DFT results

KCuCl₂ [I-42d, tetragonal] was studied in r2SCAN, where its volume equals 24.0 Å³/atom.